* SnHgAg₂STe₃ (Cm, No. 8), P = 2 GPa: DFT-PBEsol lattice parameter a 8.646 angstrom, b-axis lattice constant 8.815 angstrom, c 7.440 angstrom, ρ 6.805 g/cm^3, mean nearest-neighbour distance 2.561 angstrom, min. S–1NN distance 2.428 angstrom